Calculated properties

| compound | symmetry | case | method | remark | result |
|---|---|---|---|---|---|
| Ti₂AlC | R3̄m | neutral N at an interstitial site, pure-element reservoirs, 28-atom supercell | DFT-LDA | doubtful: it includes the strain energy of another functional's geometry | formation enthalpy -1.93 eV |
| LiRhSe₂ | P3̄m1 | (101̄0) surface, 16.3 Å thick film | hybrid DFT (HSE06) | - | E_vac − E_VBM 5.82 eV |
| TaNbO₅ | Cm | - | GLLB-SC | - | hole eff. mass (directional harmonic avg.) 1.354 m_e |
| Mg₂Ru₂Sn | P4/mbm | (100) surface, 9.9 Å thick film | r²SCAN+SOC | - | work function φ 3.88 eV |